First-principles data

* BaRu2AsP [I4mm, no. 107], V_As^{0} center, 25-atom cell, from the pure elements: HSE06 (remark: doubtful: it includes the strain energy of another functional's geometry) E_f 5.00 eV